r2SCAN on r2SCAN+rVV10 geometries gives a C atom (in C5O5W; bonded to O and W; one of 5 alike) of reacted W(CO)6 (split into C5O5W (on Ge) and CO (on Ge)) on bare Ge(100) slab with p(2×2) dimer buckling (adsorbate coverage of 0.78 per nm²) (remark: other products may be lower; less sure, as electrons probably drifted into a level that the hole pulls down) a Bader charge on C in the core-hole state, including the charge of the hole of 0.24 e and a Bader electron gain ΔN of the adsorbate in response to core ionization (overestimates the transferred charge) of 0.36.

r2SCAN on r2SCAN+rVV10 geometries gives a C atom (bonded to 3 H and C) of intact adsorbed BuNH2 on non-crystalline SiO₂ carrying 4.1 fluorine atoms per nm² of surface (adsorbate coverage of 0.69 per nm²) (remark: one small patch, and a learned potential made the glass; the surface is metastable, as it has a lower form) a C Bader charge (ground state) of 0.06 e, a Bader charge on C in the core-hole state, including the charge of the hole of -1.10 e and a Bader electron gain ΔN of the adsorbate in response to core ionization (overestimates the transferred charge) of 0.05.

r2SCAN on r2SCAN+rVV10 geometries gives a C atom (bonded to 2 H and 2 F) of intact adsorbed CH2F2 on a-HfO₂ functionalized with OH at 6.7 groups/nm² (adsorbate coverage of 0.84 per nm²) (remark: one small patch, and a learned potential made the glass; less sure, as electrons probably drifted into a level that the hole pulls down) a Bader charge on C in the core-hole state, including the charge of the hole of 0.18 e and a Bader electron gain ΔN of the adsorbate in response to core ionization (overestimates the transferred charge) of 0.14.

r2SCAN on r2SCAN+rVV10 geometries gives a C atom (bonded to O and 2 C, and to C of the surface; one of 2 alike) of intact adsorbed acetylacetone (enol) on clean (112̄0) surface of the 4H polytype of SiC (adsorbate coverage of 0.93 per nm²) (remark: at best metastable, as a reacted form is lower) a C Bader charge (ground state) of 0.54 e, a Bader charge on C in the core-hole state, including the charge of the hole of -0.44 e, a Bader electron gain ΔN of the adsorbate in response to core ionization (overestimates the transferred charge) of 0.71 and a range of initial-state C 1s core-level shifts among like atoms (max − min) of 0.06 eV.

r2SCAN on r2SCAN+rVV10 geometries gives a C atom (in C2H6In; bonded to 3 H and In; one of 2 alike) of the adsorbed product of the step InMe3 → InMe2* + Me* on bare (101̄0) facet of hexagonal wurtzite ZnO (adsorbate coverage of 0.75 per nm²) (remark: the product may have lower forms) a C Bader charge (ground state) of -0.36 e, a Bader charge on C in the core-hole state, including the charge of the hole of -1.19 e, a Bader electron gain ΔN of the adsorbate in response to core ionization (overestimates the transferred charge) of 0.18 and a range of initial-state C 1s core-level shifts among like atoms (max − min) of 0.22 eV.

r2SCAN on r2SCAN+rVV10 geometries gives a C atom (bonded to 2 C and 2 Co) of intact adsorbed dicobalt hexacarbonyl tert-butylacetylene on hydroxylated (1̄11) surface of monoclinic ZrO₂ with 4.5 bridging OH groups per nm² (adsorbate coverage of 0.75 per nm²) (remark: at best metastable, as a reacted form is lower) a C Bader charge (ground state) of -0.35 e.